| compound | space group | system | functional | remark | result |
|---|---|---|---|---|---|
| Ni<sub>2</sub>AgIn<sub>2</sub> | - | thin film exposing the (11-20) face, around 9 Å in thickness | hybrid DFT (HSE06) | - | electronic density of states near the Fermi level (within about 0.2 eV) 0.438 states/eV per atom |
| Li<sub>8</sub>Pb<sub>3</sub>(110) | C2/m | 8.1 Å thick layer | DFT (r2SCAN) | - | electronic density of states near the Fermi level (within about 0.2 eV) 0.416 states/eV per atom |
| BaPdZn<sub>2</sub> | R3m | - | HSE12s | - | electronic density of states near the Fermi level (within about 0.2 eV) 0.520 states/eV per atom; average Fermi velocity 6.022 10⁵ m/s |
| Zr<sub>2</sub>PS<sub>2</sub> | R-3m | - | DFT (r2SCAN) | - | electronic density of states near the Fermi level (within about 0.2 eV) 0.377 states/eV per atom |
| Cu<sub>8</sub>Sn(100) | I4/mmm | 7.8 Å thick layer | DFT (PBEsol) | doubtful | electronic density of states near the Fermi level (within about 0.2 eV) 0.339 states/eV per atom |
| Ni3Sn-type La<sub>3</sub>Al(0001) | P6<sub>3</sub>/mmc | 13.4 Å thick layer | WC | doubtful | electronic density of states near the Fermi level (within about 0.2 eV) 1.148 states/eV per atom |
| Ta2MnRu | P4/mmm | (110) surface, 6.5 Å film | LDA (VWN) | - | electronic density of states near the Fermi level (within about 0.2 eV) 0.841 states/eV per atom; maximum atom-resolved spin moment 0.000 Bohr magnetons |
| MgIr<sub>2</sub>(10-10) | P6<sub>3</sub>/mmc | 13.4 Å thick layer | HISS | - | electronic density of states near the Fermi level (within about 0.2 eV) 0.547 states/eV per atom |
| Mo<sub>2</sub>AsS<sub>2</sub>(110) | P2<sub>1</sub>/m | 11.2 Å thick layer | vdW-DF2 | - | electronic density of states near the Fermi level (within about 0.2 eV) 0.547 states/eV per atom |
| BaLaTe<sub>2</sub>(10-10) | R-3m | 8.0 Å thick layer | MGGAC | - | electronic density of states near the Fermi level (within about 0.2 eV) 0.914 states/eV per atom |
| La<sub>2</sub>CrAl<sub>3</sub>(10-10) | P6<sub>3</sub>/mmc | 4.9 Å thick layer | PBEsol+SOC | - | electronic density of states near the Fermi level (within about 0.2 eV) 0.831 states/eV per atom; maximum atom-resolved spin moment 3.164 Bohr magnetons; magnitude of the largest atomic orbital magnetic moment 0.032 Bohr magnetons |
| FePt4Zn | P4/mmm | - | hybrid DFT (HSE06) | - | electronic density of states near the Fermi level (within about 0.2 eV) 0.345 states/eV per atom; spin polarization around the Fermi energy -19.19 % |
| Pu<sub>2</sub>Rh<sub>2</sub>In | P4/mbm | - | hybrid DFT (HSE06) | - | electronic density of states near the Fermi level (within about 0.2 eV) 0.362 states/eV per atom; spin polarization around the Fermi energy -2.56 %; maximum atom-resolved spin moment 4.679 Bohr magnetons |
| CaNi<sub>2</sub>In<sub>2</sub>(100) | I4/mmm | 6.5 Å thick layer | DFT (PBEsol) | - | electronic density of states near the Fermi level (within about 0.2 eV) 0.615 states/eV per atom |
| MnAlTe<sub>4</sub> | P2/m | two-dimensional crystal, 2 monolayers | LDA (VWN) | doubtful | electronic density of states near the Fermi level (within about 0.2 eV) 0.466 states/eV per atom |
| TiPd | P21/m | (010) surface, 11.3 Å film | DFT (r2SCAN) | - | electronic density of states near the Fermi level (within about 0.2 eV) 1.234 states/eV per atom |
| ScCuIn(10-10) | P-62m | 6.3 Å thick layer | DFT (PBEsol) | - | electronic density of states near the Fermi level (within about 0.2 eV) 0.917 states/eV per atom |
| In2Sb2S3Te3 | Pm | - | DFT-LDA | - | electronic density of states near the Fermi level (within about 0.2 eV) 0.238 states/eV per atom |
| TaPd(110) | P4/nmm | 4.6 Å thick layer | DFT (r2SCAN) | - | electronic density of states near the Fermi level (within about 0.2 eV) 1.110 states/eV per atom |
| SrAu<sub>2</sub>ZnGa | I-4m2 | - | TASK | - | electronic density of states near the Fermi level (within about 0.2 eV) 0.391 states/eV per atom |
| dicobalt nitride(100) | Pnnm | 10.6 Å thick layer | WC | doubtful: the average over energy may be far from the value at the Fermi level itself, and can even change the other way | electronic density of states near the Fermi level (within about 0.2 eV) 0.993 states/eV per atom |
| RuRhAlSi(110) | F-43m | 10.4 Å thick layer | hybrid DFT (HSE06) | - | electronic density of states near the Fermi level (within about 0.2 eV) 0.308 states/eV per atom |
| InSn<sub>5</sub>(010) | Cmmm | 14.4 Å thick layer | DFT (PBEsol) | doubtful | electronic density of states near the Fermi level (within about 0.2 eV) 0.494 states/eV per atom |
| Ti<sub>5</sub>Ru<sub>3</sub> | - | thin film exposing the (110) face, thickness ≈ 9 Å, Ni substituted for the outermost Ru | DFT (PBEsol) | - | electronic density of states near the Fermi level (within about 0.2 eV) 0.970 states/eV per atom |
| MgCoAs(110) | Pnma | 5.0 Å thick layer | DFT (r2SCAN) | - | electronic density of states near the Fermi level (within about 0.2 eV) 0.244 states/eV per atom; spin polarization around the Fermi energy -53.00 %; maximum atom-resolved spin moment 1.623 Bohr magnetons |
| MgZrPd2 | - | (110) film, about 9 Å thick | optB86b-vdW | doubtful | electronic density of states near the Fermi level (within about 0.2 eV) 0.700 states/eV per atom |
| Pd7GaAs2 | I4/mmm | (100) surface, 7.9 Å film | WC | - | electronic density of states near the Fermi level (within about 0.2 eV) 0.421 states/eV per atom |
| Rh<sub>3</sub>Al(100) | I4/mmm | 7.6 Å thick layer | DFT-LDA | - | electronic density of states near the Fermi level (within about 0.2 eV) 1.122 states/eV per atom |
| Nb<sub>5</sub>Mo<sub>4</sub>Al(110) | P4/mmm | 6.9 Å thick layer | HSE03 | - | electronic density of states near the Fermi level (within about 0.2 eV) 0.838 states/eV per atom |
| Ti2W | I4/mmm | - | DFT (r2SCAN) | - | electronic density of states near the Fermi level (within about 0.2 eV) 1.599 states/eV per atom; average Fermi velocity 2.726 10⁵ m/s |
| Ag<sub>2</sub>Cu<sub>7</sub>(100) | C2/m | 5.2 Å thick layer | hybrid DFT (HSE06) | - | electronic density of states near the Fermi level (within about 0.2 eV) 0.240 states/eV per atom |
| rutile vanadium(IV) oxide | - | - | PBEsol+SOC | - | electronic density of states near the Fermi level (within about 0.2 eV) 0.511 states/eV per atom; maximum atom-resolved spin moment 1.025 Bohr magnetons; magnitude of the largest atomic orbital magnetic moment 0.023 Bohr magnetons |